Computed values

Ba<sub>2</sub>Lu<sub>2</sub>O<sub>5</sub> in C2/m was studied in DFT-HSE06, where its average distance from Lu to its 5 nearest neighbors equals 2.184 angstrom.